| formula | symmetry | system | theory | remark | result |
|---|---|---|---|---|---|
| SrCaSn2O6 | #225 | - | HSE06@PBE | - | calculated Eg^dir 3.331 eV |
| Na3LiCl3I | #160 | (0001) plane strained biaxially by +1% | DFT (PBEsol) | - | calculated Eg 2.81 eV |
| SnZnHgTe3 | Imm2 | - | DFT (PBEsol) | - | formation energy per atom -0.12 eV atom⁻¹ |
| Li2AgSb | #63 | - | DFT (PBE) | without LO-TO splitting | top zone-centre optical mode 355 cm^-1 |